First-principles data

crystal; space group; system; functional; remark; result
hafnium zirconium carbide Hf2ZrC3; Cmmm; -; GGA-PBE; -; "mass density 10.54 g/cm^3; ⟨d_NN⟩ 2.329 angstrom; lattice parameter a 4.668 angstrom; cell length b 14.00 angstrom; c-axis lattice parameter 4.668 angstrom"
CuPb2TeO6; I4/m; +1% biaxial strain in the (001) plane; GGA-PBEsol; -; atomic volume 12.9 Å³/atom
TlBiS2 (thallium bismuth sulfide); R-3m; +1.5% biaxial strain in the (0001) plane, other dimensions held; PET-OMat-S (machine-learned potential); -; lowest zone-center optical phonon frequency (negative if imaginary) 33.33 cm⁻¹
Cu3PS4 (copper thiophosphate); Pm; +1.6% biaxial strain in the (001) plane; r²SCAN; -; "longest Cu bond length in the first coordination shell 2.384 angstrom; strain perpendicular to the (001) plane -1.305 %"
GeHf3O8; Cmcm; -; PW91; doubtful: it includes the strain energy of another functional's geometry; ΔH_f -3.02 eV per atom
ScAlO3 (scandium aluminate); P3m1; at 10 GPa; PW91; -; calculated smallest valence-to-conduction band gap at the same k-point 4.149 eV
ordered Ti0.25Zr0.75O2; P2/m; -; HSE; -; calculated energy band gap 3.97 eV
yttrium scandium gallium nitride YScGa4N6; Cm; -; GGA-PBE; -; "shortest Y–X distance (X in the first shell) 2.247 angstrom; longest Y bond length in the first coordination shell 2.361 angstrom"